With HSE06, we obtain for tetragonal ordered In<sub>0.8</sub>Ga<sub>0.2</sub>Sb in I-4 an enthalpy of formation of -0.23 eV atom⁻¹. Calculations on hexagonal Li<sub>5</sub>Ni intermetallic in P-62m with PBEsol yield an enthalpy of formation of 0.10 eV atom⁻¹. Calculations on orthorhombic Ta<sub>5</sub>Sn intermetallic in Cmmm with HSE06 yield an enthalpy of formation of -0.10 eV atom⁻¹. Calculations on NaAlSi in P63/mmc with PET-OMat-S+D3(BJ) (machine-learned potential) yield an enthalpy of formation of 0.04 eV atom⁻¹. Calculations on TiPt in Cmcm with r2SCAN (remark: doubtful: it relaxed to a cell whose proportions differ from the given one's by over 8%) yield an enthalpy of formation of -1.01 eV atom⁻¹. Calculations on Au3Sn in Pmmn with PBEsol yield an enthalpy of formation of -0.08 eV atom⁻¹. Calculations on orthorhombic silver scandium tin sulfide AgScSnS<sub>4</sub> in Imma with PBEsol yield an enthalpy of formation of -0.93 eV atom⁻¹. With LDA, we obtain for trigonal BaLaAu<sub>2</sub>Sn<sub>2</sub> intermetallic in P-3m1 (remark: doubtful: it includes the strain energy of another functional's geometry) an enthalpy of formation of -0.81 eV atom⁻¹.